compound, method, remark, width (standard deviation) of the distribution over sites of VBM-referenced (0/-2) transition levels [eV]
O interstitial in amorphous In-Ga-Zn-O (In:Ga:Zn = 3:1:2), r²SCAN, "a learned potential made the glass; not checked against measurements, and a related check on crystals missed", 0.11